Q: What does r2SCAN+rVV10 give for Sn3GeO4 in I4mm, no. 107 (remark: doubtful: the cell and its end members may not have kept one structure)?
A: The enthalpy of mixing ΔH_mix from the P4/nmm end members SnO and GeO is 7.028 meV atom⁻¹.